Cu₄Be (space group I4/mmm); r2SCAN; G-modulus 54 GPa; Young's modulus E 146 GPa
Co₂P₂O₇ (space group P2₁/c); r2SCAN+U+rVV10; G-modulus 59 GPa; Young's modulus E 154 GPa
L12 NbRu₃; r2SCAN; G-modulus 137 GPa; Young's modulus E 354 GPa
Zr3RuSi3 (space group Pnma); r2SCAN; G-modulus 94 GPa; Young's modulus E 238 GPa
SrFeIrO₆ (space group P312); r2SCAN; G-modulus 45 GPa; Young's modulus E 119 GPa
Sc₃Cu₄Ge₄ (space group Immm); r2SCAN; G-modulus 72 GPa; Young's modulus E 180 GPa
DyNiGe (space group Pnma); r2SCAN; G-modulus 64 GPa; Young's modulus E 161 GPa
Mg₄Pt₂AlSi (space group P6̄m2); r2SCAN+rVV10; G-modulus 68 GPa; Young's modulus E 169 GPa
hR24-WB3 (space group R-3m); r2SCAN; G-modulus 254 GPa; Young's modulus E 595 GPa
HgBeS2 (space group I-42d); r2SCAN+rVV10; G-modulus 34 GPa; Young's modulus E 90 GPa
Re3Fe13 (space group Amm2); r2SCAN; G-modulus 97 GPa; Young's modulus E 254 GPa
TlPd₂Se₃ (space group P3̄m1); r2SCAN+rVV10; G-modulus 19 GPa; Young's modulus E 49 GPa